Simulation summary

HISS predicts that a substitutional Sb impurity at the Si site (SbSi) in α-quartz silica [P3₂21, no. 154] (total magnetization (μB): 0 for q = +1, 1 for q = 0) (remark: one vibration describes it poorly; such values missed their lab check) has a Huang–Rhys factor on the q = +1 potential energy surface, starting from the q = 0 structure of 88, a ħΩ (charge +1, +1/0 configuration coordinate) of 23 meV, a Huang–Rhys factor on the q = 0 potential energy surface, starting from the q = +1 structure of 59, a ħΩ (charge 0, +1/0 configuration coordinate) of 28 meV and a PL FWHM (0 K, hole capture, initial charge 0) of 0.65 eV.

transition-state theory on rev-vdW-DF2//r2SCAN+rVV10 gives the reaction [C6H6N]* + Hf(NMe2)4 → NMe2* + [C6H6N]Hf(NMe2)3 (Hf(NMe2)4 = tetrakis(dimethylamido)hafnium) at a full inhibitor layer of aniline (bound by aniline + OH* → C6H6N* + H2O; 4.3 per nm²), less one molecule per cell, on amorphous InGaZnO₄ with 6.9 OH per 100 Å² of surface (10 Pa gas pressure, 1.16 nm² cell) (remark: not checked against measurements; may be too low, as electrons probably enter the slab's coarsely sampled conduction band; one patch of a glass that a learned potential made; the slab has a lower form; with estimated vibrations) a log10 of the forward rate constant from the adsorbed state (s⁻¹) at 250 °C of -16.7.